Formula, System, Theory, Remark, Shortest nonbonded distance from H of the adsorbed species to F of the substrate surface [Å], Largest adsorption-induced change in S-H bond length [Å]
"H2S/fluorinated rutile-TiO2(110) (F_t 5.2 nm⁻², F_br 5.2 nm⁻²)", "intact molecule, surface coverage 0.87 nm^-2", r2SCAN+rVV10, "the gap nearly closes, so it's sensitive to the cell and method; the surface is metastable, as it has a lower form", 2.28, 0.002